r2SCAN predicts that As₂Ga₂Na(01-15) surface [R-3m, rhombohedral] has a surface energy of 0.34 J/m2.

r2SCAN+rVV10 gives F₃N(20-25) surface [R3m, rhombohedral] a surface energy of 0.07 J/m2.

r2SCAN predicts that GaHg₂Mg₅(101) surface [I4/mcm, tetragonal] has a surface energy of 0.66 J/m2.

r2SCAN gives the (010) surface of SiBAs [Imm2] a surface energy of 1.25 J/m2.

r2SCAN+U gives the (001) surface of KNi2CoO6 [C2/m] (no spin) a surface energy of 0.43 J/m2.

r2SCAN predicts that Al₄BCuSe₈(310) surface [F-43m, cubic] has a surface energy of 0.24 J/m2.

r2SCAN gives Hf₃LiN₄(100) surface [I4/mmm, tetragonal] a surface energy of 1.38 J/m2.

r2SCAN gives CoCuGe₂Zr₂(105) surface [I-42d, tetragonal] (spin polarisation off) a surface energy of 2.20 J/m2.

r2SCAN gives r-BN(11-20) surface [R3m, rhombohedral] a surface energy of 3.76 J/m2.

r2SCAN gives the (20-21) surface of PdHg [P63/mmc] a surface energy of 0.77 J/m2.

r2SCAN predicts that Hf₂Mg₃Pt₆Ti(100) surface [I4/mmm, tetragonal] has a surface energy of 1.38 J/m2.

r2SCAN predicts that the (121) surface of ScTaB4 [Pbam] has a surface energy of 2.67 J/m2.